Computed values

TiMnSn4 (P6222) was studied in r2SCAN, where its net magnetic moment equals 0.50 μB/atom.
Al₂FeTa (P3m1) was studied in r2SCAN, where its net magnetic moment equals 0.00 μB/atom.